DFT results

| Formula | Space group | System | Functional | Nearest-neighbour Re–As distance, charge state +2 [Å] | off-center displacement of Re (charge state +2) [Å] | Nearest-neighbour Re–As distance, charge state +1 [Å] | off-center displacement of Re (charge state +1) [Å] | Nearest-neighbour Re–As distance, charge state 0 [Å] | off-center displacement of Re (charge state 0) [Å] |
|---|---|---|---|---|---|---|---|---|---|
| luzonite Ga0.75Al0.25As | #215 | Re replacing Ga (ReGa), chemically ordered alloy | DD-RSH-CAM | 2.40 | 0.02 | 2.39 | 0.01 | 2.39 | 0.00 |